Simulation summary

Q: What does DFT (PBEsol) give for cubic ZnWTi2 in Fm-3m, No. 225?
A: The lowest optical phonon at the zone centre (negative if imaginary) is 157.1 cm⁻¹, the electron-phonon coupling constant λ is 0.810 and the electrons' mean free path at 300 K is 2.622 nm.